Computed values

With PBE, we obtain for the Si₂CGe(112̄0) surface (P3m1) (3.4 Å film) a computed E_g^dir of 0.651 eV. Calculations on the C49-TiSi₂(001) surface (5.3 Å film) with revPBE (remark: doubtful: it includes the strain energy of another functional's geometry) yield a surface energy per unit area of 1.58 J m-2. With PBEsol, we obtain for the β-Sn₃N₄(0001) surface (8.6 Å film) an average nearest-neighbor distance of 2.012 angstrom, a slab thickness between the outermost nuclei of 7.638 angstrom and a min. internuclear distance of 1.956 angstrom. Calculations on mercury substituting for thallium in AuCu3-type LaTl₃ (1 in 24) with optB88-vdW yield a N(E) within ~0.4 eV of E_F of 0.465 states/eV per atom. With PET-OMAD-S (machine-learned potential), we obtain for Pb₂Sn₂S₃Se₃ (C2/m) (remark: doubtful: it includes the strain energy of another functional's geometry) a formation enthalpy of -0.33 eV/atom. Calculations on the Y₂Sc₂Si₃(112̄0) surface (P6̄m2) (7.1 Å film) with r2SCAN (remark: doubtful: it includes the strain energy of another functional's geometry) yield a surface energy per unit area of 1.12 J m-2. With SevenNet-l3i5+D3(BJ) (machine-learned potential), we obtain for Ba₃Ta₂O₈ (R3̄m) a Voigt–Reuss–Hill shear modulus of 24.69 GPa, a Hill Young's modulus E_H of 66.36 GPa, a stiffness matrix element C11 of 90.66 GPa, a stiffness matrix element C12 of 40.92 GPa, a stiffness matrix element C13 of 61.24 GPa and a stiffness matrix element C33 of 176.2 GPa. Calculations on the (110) surface of zinc-blende MgSe (F-43m) (8.4 Å film) with PBEsol+D3 (remark: doubtful: it includes the strain energy of another functional's geometry) yield a surface energy per unit area of 0.70 J m-2.